First-principles data

| crystal | case | theory | remark | O 1s binding energy shift without final-state effects, relative to the O average in the defect-free film [eV] | initial-state contribution to the O 1s binding energy shift, referenced to the same atom with no defect present [eV] |
|---|---|---|---|---|---|
| In-Zn-O in the amorphous phase (In:Zn at. ratio 1:2) | O atom (bonded to 3 In and 1 Zn; 3.14 Å from the defect) at an O vacancy (charge 0; the missing O was bonded to 4 In; nearest metals In at 1.7 Å, In at 1.8 Å, In at 2.5 Å, Zn at 2.9 Å and In at 2.9 Å) | r²SCAN | not checked against measurements; a learned potential made the glass; includes a lasting rearrangement of the glass; with the core hole its sign may differ | 0.15 | -0.03 |
| InGaZnO4 in the amorphous state | O atom (bonded to 2 In and 1 Ga; to 1 In and 2 Ga without the defect; 3.20 Å from the defect) at an O vacancy (charge 0; the missing O was bonded to 1 In, 1 Ga and 2 Zn; nearest metals Zn at 1.5 Å, Ga at 2.0 Å, Zn at 2.3 Å, In at 2.9 Å and Ga at 3.3 Å) | r²SCAN | not checked against measurements; a learned potential made the glass; with the core hole its sign may differ | -0.51 | -0.23 |
| amorphous phase of In-Ga-Zn-O with 4:1:1 cation stoichiometry | O atom (bonded to 2 In and 1 Ga; 3.70 Å from the defect) at an O vacancy holding one H (charge -1; as H on metal; the missing O was bonded to 4 In; nearest metals In at 1.8 Å, In at 2.0 Å, In at 2.6 Å, In at 2.8 Å and In at 3.4 Å) | r²SCAN | not checked against measurements; a learned potential made the glass; it may ionize in a larger cell; metals trap two of the electrons, and in HSE06 such forms are almost never as stable as charge +1; without the cell's charged background, about 0.2 eV higher per unit of positive charge; with the core hole its sign may differ | 0.04 | -0.38 |
| In-Ga-O in the amorphous phase (In:Ga at. ratio 1:2) | O atom (bonded to 3 Ga; to 1 In and 2 Ga without the defect; 2.89 Å from the defect) at an O vacancy (charge 0; the missing O was bonded to 1 In and 2 Ga; nearest metals Ga at 1.4 Å, Ga at 2.0 Å, In at 2.1 Å, Ga at 3.4 Å and Ga at 3.4 Å) | r²SCAN | not checked against measurements; a learned potential made the glass; with the core hole its sign may differ | 0.63 | 0.31 |